DFT results

Crystal  Symmetry  Method  Wavenumber of the most intense infrared band [cm⁻¹]  Infrared intensity I_IR of the strongest IR-active phonon [km/mol]  Total integrated IR intensity [km/mol]  Highest longitudinal-optic (LO) polar mode frequency [cm⁻¹]  measured
MnInAlS4  I-4, tetragonal  r2SCAN and HSE06  416  980  2477  464  -
pyrochlore Gd2Sn2O7  -  PBEsol  333  4207  8521  659  -
SrInAsO  P63mc, hexagonal  r2SCAN  272  713  1935  558  -
TeSe3O  P1, triclinic  r2SCAN+rVV10 and r2SCAN  566  702  2603  660  -
KCu2NbSe4  Ama2, orthorhombic  r2SCAN+rVV10 and r2SCAN  329  148  564  339  -
beta-Ba3Y(BO3)3  -  r2SCAN  1181  3746  12560  1315  -
BaLa2FeS5  I4/mcm, tetragonal  r2SCAN+U and PBEsol+U  133  1537  6511  369  -
CuSi2P3  Cc, monoclinic  r2SCAN  519  406  1708  535  -
Cu2MgO3  Pmmn, orthorhombic  PBEsol+U  450  1262  3292  603  -
CaYAl3O7  P21, monoclinic  r2SCAN  785  1311  7862  940  -
Ba3Pb2(BO3)3Cl  C2221, orthorhombic  r2SCAN  1237  2674  13877  1314  -
SrLaAl3O7  Cmm2, orthorhombic  r2SCAN  787  942  7891  960  -
Y2O2(SeO4)  I41/acd, tetragonal  r2SCAN  362  1370  6008  923  -
YbO(OH)  P21/m, monoclinic  r2SCAN and HSE06  184  621  2273  3809  -
bixbyite Al2O3  Ia-3  r2SCAN  551  2138  3976  886  -
La2Sn2O7  Fd-3m, cubic  r2SCAN  343  4736  8960  649  -
BaPdIrO6  P312, trigonal  r2SCAN and HSE06  497  4989  7901  671  -
BaCo(SeO4)2  R-3, rhombohedral  r2SCAN+U and HSE06  842  1950  5000  902  -
Ba2LuInSe5  Cmc21, orthorhombic  r2SCAN+rVV10 and r2SCAN  143  246  1753  252  -
In4SeS3  Pmn21, orthorhombic  r2SCAN+rVV10 and r2SCAN  294  470  2172  338  -
C8H6CdClN3O3S  P21, monoclinic  r2SCAN+rVV10 and r2SCAN  1174  729  4557  3219  -
La2MgPdO6  P21/c, monoclinic  r2SCAN  577  902  7814  671  -
SrS3O9  P21, monoclinic  r2SCAN  1265  860  6813  1334  -
r-BN  R3m, rhombohedral  r2SCAN+rVV10 and r2SCAN  1372  2349  2444  1622  BN (cubic, F-43m): zone-centre LO phonon 1304 cm⁻¹ (polycrystal, 300 K, Raman)